r2SCAN run on Pr2NiO4 [I4/mmm] finished: mean spins with what they induce (Ni) = 1.8 μB
r2SCAN+rVV10 run on In2NbCl6 [P21/c] finished: mean spins with what they induce (Nb) = 1 μB
r2SCAN run on La4ZrSn3 [I4/mcm] finished: mean spins with what they induce (Zr) = 2.32 μB
r2SCAN run on CaGe2VO6 [C2/c] finished: mean spins with what they induce (V) = 2.91 μB
r2SCAN+U+rVV10 run on VF4 [P21/c] finished: mean spins with what they induce (V) = 1 μB
r2SCAN+U+rVV10 run on NaHgMnCl5 [C2/c] finished: mean spins with what they induce (Mn) = 5 μB
r2SCAN run on SrAlF6 [Fm-3m] finished: mean spins with what they induce (F) = 0.17 μB
r2SCAN+rVV10 run on LiCrP2Se6 [C2] finished: mean spins with what they induce (Cr) = 3 μB
r2SCAN run on NaTcF6 [R-3] finished: mean spins with what they induce (Tc) = 2 μB
r2SCAN run on Cr2NiRh2 [C2/m] finished: mean spins with what they induce (Cr) = 2.2 μB
r2SCAN run on Y4CoPt3 [Pmm2] finished: mean spins with what they induce (Co) = 1.23 μB
r2SCAN+U run on NaCu(SO4)F [C2/c] finished: mean spins with what they induce (Cu) = 1 μB